HISS predicts that the nitrogen-on-oxygen substitutional defect in InGaZnO$_4$ (amorphous, 3 K/ps cooling) (original local environment of the O site: 1 Ga at 1.85 Å, 1 Zn at 1.96 Å, 2 In at 2.16 and 2.38 Å) (remark: a learned potential made the glass; not checked against measurements, and a related check on crystals missed; one site in one model) has a reaction energy E$_r$ for occupying the vacant O site from ½N$_2$ (charge state going from 0 to -1, electron chemical potential at the CBM, negative if downhill) of -0.95 eV and a reaction energy E$_r$ for occupying the vacant O site from ½N$_2$ (charge state going from +2 to -1, electron chemical potential at the CBM, negative if downhill) of -3.20 eV.